Computed values

Formula	Symmetry	Theory	Atomic volume [Å³/atom]
VGe2	Pnma	DFT-PBE	16